optB88-vdW on rev-vdW-DF2 geometries gives an ordered monolayer of the amine C10H6F17N (R-NH2 → RNH2*, R = 1H,1H,2H,2H-perfluorodecyl) on clean Re(0001) (coverage 3.05 molecules nm⁻², 1 per surface cell) (remark: not checked against measurements) a per-molecule reaction energy ΔE_r (from the uncoated surface and gaseous reactant, ΔE_r < 0 favorable) of -2.17 eV.
optB88-vdW on rev-vdW-DF2 geometries gives an ordered monolayer of the carboxylic acid C12H24O3 (R-COOH → RCOO* + H*, R = 11-hydroxyundecyl, H* on a surface anion) on bare monoclinic ZrO2(-111) (4.51 molecules per nm², 2 per cell) (remark: not checked against measurements) a per-molecule reaction energy ΔE_r (from the uncoated surface and gaseous reactant, ΔE_r < 0 favorable) of -3.40 eV.
BEEF-vdW on rev-vdW-DF2 geometries gives an ordered monolayer of the alcohol C10H5F17O (R-OH → RO* + ½ H2, R = 1H,1H,2H,2H-perfluorodecyl) on clean Ni(111) (coverage 2.4 molecules nm⁻², 1 per surface cell) (remark: not checked against measurements) a per-molecule reaction energy ΔE_r (from the uncoated surface and gaseous reactant, ΔE_r < 0 favorable) of -1.05 eV and a bare-substrate work function of 5.27 eV.
r2SCAN+rVV10 on rev-vdW-DF2 geometries gives an ordered monolayer of C6H6O (R-OH → RO* + ½ H2, R = phenyl) on clean Ta(110) (coverage 3.72 molecules nm⁻², 2 per surface cell) (remark: not checked against measurements; a ring has leant over, and binds through its carbons) a per-molecule reaction energy ΔE_r (from the uncoated surface and gaseous reactant, ΔE_r < 0 favorable) of -3.22 eV.